First-principles data

compound; space group; case; method; remark; result
LaYCu2Si2; P-3m1; (11-20) surface, 6.2 Å film; hybrid DFT (HSE06); doubtful: the cells may differ in a second way, such as a distortion that only some of them made, so their differences needn't come from the stated change; average DOS within approximately ±0.2 eV of the Fermi level 0.548 states/eV per atom
Co3Ag; P-6m2; (11-20) surface, 3.9 Å film; hybrid DFT (HSE06); -; "average DOS within approximately ±0.2 eV of the Fermi level 0.171 states/eV per atom; spin polarisation in the vicinity of the Fermi level 39.04 %; highest spin moment of any atom 2.194 Bohr magnetons"